First-principles data

- outward hopping of atomic B at the W(110) facet, initial state: most stable subsurface site down to 2.15 Å, final state: most stable surface site, 1.8 B atoms nm⁻²: BEEF-vdW + harmonic transition-state theory on rescaled rev-vdW-DF2 geometries and vibrations (remark: not checked against measurements; a lower route may have been missed) lg(k/s⁻¹) at 200 °C -2.0, lg(k/s⁻¹) at 300 °C 0.7, lg(k/s⁻¹) at 400 °C 2.6
- Bi on Mo's site in free-standing monolayer 2H-MoTe2: HSE06 hybrid DFT (remark: the defect holds the carrier little better than the perfect sheet does; a charge is only barely stable; such values missed their lab check) ε(-1/-2) − E_v 1.51 eV, E_c − ε(-1/-2) 0.06 eV, CTL (-1/-2) w.r.t. vacuum -3.71 eV
- OH-terminated amorphous HfO₂ (6.7 OH nm⁻²), band of the O-H stretch of weakly hydrogen-bonded OH bonded to two Hf (the higher in wavenumber of 2 such; 2 modes per cell) at the reacting site before the step O-H* + O-HfCl3* → (O)2HfCl2* + HCl (earlier: HfCl4 binds at O-H and loses Cl as HCl), 1.2 nm² surface cell: r²SCAN+rVV10 (remark: such values missed their lab check in r2SCAN+rVV10; one small patch, and a learned potential made the glass) intensity-weighted mean harmonic frequency 3738 cm^-1, harmonic vibrational frequency upon H-to-D isotopic substitution 2720 cm^-1
- polar Pca2₁ ZrO₂ with cation-site fractions of 3.12% Ca and 3.12% W, stress-free, one Zr₃₀CaWO₆₄ SQS, monodomain, 1 = long axis, 3 = polarization direction with fluorite as the nonpolar reference: HSE06 hybrid DFT (remark: not checked against measurements) elastic tensor component C11 296 GPa, elastic tensor component C22 381 GPa, elastic tensor component C33 375 GPa, elastic tensor component C23 121 GPa, elastic tensor component C13 79 GPa, elastic tensor component C12 110 GPa